We ran ωB97X-D3(BJ) on the product complex of the gas-phase ligand exchange Ir(acac)3 + AlH3 → IrH(acac)2 + AlH2(acac) (singlet; acac: acetylacetonate) and found that its entropy at 298 K and 1 bar relative to the separated reactants is -144.9 J/(mol K), its Ir-Al distance (additional bond between the two reactants) is 2.64 Å, its Ir-Al Mayer bond order (additional bond between the two reactants) is 0.29, its Ir-H distance (additional bond between the two reactants) is 1.77 Å, its Ir-H Mayer bond order (additional bond between the two reactants) is 0.34 and its O-Al distance (additional bond between the two reactants) is 2.06 Å.